r²SCAN on r²SCAN+rVV10 geometries gives a free-standing (011) slab of polar orthorhombic (Pca21) Hf0.5Zr0.5O2 with 8 cation layers (4 H2O adsorbed for every 37 Å² of each face, alternately stacked Hf and Zr planes, polar direction parallel to c) (remark: not checked against measurements; includes the effect of the field from its faces' net charge) a slab energy in excess of the bulk crystal and free H2O at 0 K, divided by the total area of both surfaces of -0.328 J m-2 and a ΔE vs. bulk m-phase (P21/c) and free H2O at 0 K of -41.3 meV per cation.
r²SCAN+rVV10 predicts that a free-standing (111) film of 5 cation layers cut from polar orthorhombic (Pca21) ZrO2 (polar axis c, with 4 × (O replaced by 2 F) on each face per 46 Å² cell) (remark: not checked against measurements; includes the effect of the field from its faces' net charge) has a surface excess energy per unit area, averaged over the top and bottom surfaces and referenced to the crystal and free HF and H2O at 0 K of -0.900 J m-2, an E_form referenced to monoclinic P21/c bulk and free molecular HF and H2O at 0 K of -222.3 meV per cation and a reaction energy relative to the bare film per O replaced by 2 F, consuming HF and releasing H2O (negative if favorable) of -1.777 eV.
PBEsol on r²SCAN+rVV10 geometries gives a free-standing (110) film of 8 cation layers cut from cubic (Fm-3m) HfO2 (bare) (remark: not checked against measurements; the film left that phase as it relaxed, and what it became depends on the search) a surface excess energy per unit area relative to the parent crystal, averaged over both sides of 1.254 J m-2, an energy measured from that of the bulk P21/c monoclinic structure of 554.7 meV per cation and a magnitude of the vacuum potential step across the slab of 0.00 eV.